## triclinic Hg2Ag2P2Se5S3 in P1
DFT (PBEsol) results
ΔEf: -0.2 eV per atom

## tetragonal SnAlLiS4 in I-4
r2SCAN+SOC results
ΔEf: -1.0 eV per atom

## TiZrNb2Si2 in I4mm
MACE-MPA-0 (machine-learned potential) results
ΔEf: -0.7 eV per atom

## tetragonal Co2ZrAs2 in I4/mmm
r2SCAN+rVV10 results
ΔEf: -0.5 eV per atom

## tetragonal HgRhZr2 in P4/mmm
optB86b-vdW results
remark: doubtful: it relaxed to a cell whose proportions differ from the given one's by over 8%
ΔEf: -0.5 eV per atom

## orthorhombic AlInB2As4 in Pmm2
r2SCAN meta-GGA results
ΔEf: 0.0 eV per atom

## rhombohedral Zn4Hg2S5Se in R3m
DFT-LDA results
ΔEf: -0.7 eV per atom

## SrMg5 in F-43m
DFT (PBEsol) results
ΔEf: 0.0 eV per atom

## tetragonal MnV2 in I4/mmm
PET-OMat-S (machine-learned potential) results
ΔEf: -0.2 eV per atom

## orthorhombic ZnSiO3 in Ibam
r2SCAN meta-GGA results
ΔEf: -2.4 eV per atom
measured: ZnSiO3 (phase not stated): formation enthalpy -1263 kJ/mol (298 K)

## Zr2Ti2Ru in R-3m
HSE06 hybrid DFT results
ΔEf: -0.4 eV per atom

## tetragonal BiAlSr2O6 in I4/m
r2SCAN meta-GGA results
ΔEf: -2.5 eV per atom

## orthorhombic InCaI3 in Cmcm
DFT-LDA results
ΔEf: -1.5 eV per atom

## trigonal TiHfSi2C4 in P3m1
MS0 results
ΔEf: 0.0 eV per atom

## tetragonal CrSrO4 in I41/amd
mBEEF results
remark: doubtful: it includes the strain energy of another functional's geometry
ΔEf: -2.5 eV per atom
measured: CrSrO4 (monoclinic, P21/c): formation enthalpy -1435 kJ/mol

## LiCaYF6 in P3
DFT (PBEsol) results
ΔEf: -3.8 eV per atom

## tetragonal PtRh2Ru in I-4m2
MS0 results
ΔEf: 0.0 eV per atom

## rhombohedral MoLi3O3F3 in R3
DFT-LDA results
remark: doubtful: it includes the strain energy of another functional's geometry
ΔEf: -2.8 eV per atom

## ScHfTi2C4 in P2/m
HSE06 hybrid DFT results
remark: doubtful: it includes the strain energy of another functional's geometry
ΔEf: -0.8 eV per atom

## hexagonal LaAuO2 in P63/mmc
r2SCAN meta-GGA results
ΔEf: -1.9 eV per atom

## LiNbO3-type ZnGeO3 in R3c
DFT-LDA results
remark: doubtful: it includes the strain energy of another functional's geometry
ΔEf: -1.9 eV per atom

## tetragonal Au2Zr in I4/mmm
HSE06 hybrid DFT results
ΔEf: -0.6 eV per atom

## tetragonal ordered Ga0.2Al0.8Sb in I-4
PET-MAD-S 1.6 (machine-learned potential) results
ΔEf: -0.3 eV per atom

## rhombohedral LaK2CsI6 in R3
HSE06 hybrid DFT results
ΔEf: -1.8 eV per atom

## AuSn2In in I-4m2
r2SCAN meta-GGA results
ΔEf: 0.1 eV per atom

## cubic CoGeSi in F-43m
RPA@r2SCAN results
ΔEf: -0.1 eV per atom

## tetragonal Cu2Au4Sc2B in I4/mmm
r2SCAN meta-GGA results
ΔEf: -0.3 eV per atom

## cubic AlCoIrHf in F-43m
PET-OMat-S (machine-learned potential) results
ΔEf: -0.8 eV per atom

## monoclinic PbSiO4 in P2/c
r2SCAN meta-GGA results
ΔEf: -1.9 eV per atom

## NaLaBi2O6 in R3
r2SCAN meta-GGA results
ΔEf: -1.8 eV per atom

## orthorhombic AlZnCuTi in Pmmm
HSE06 hybrid DFT results
remark: doubtful: it relaxed to a cell whose proportions differ from the given one's by over 8%
ΔEf: -0.2 eV per atom

## monoclinic Y4SeS3Te2 in C2
DFT (PBEsol) results
ΔEf: -1.9 eV per atom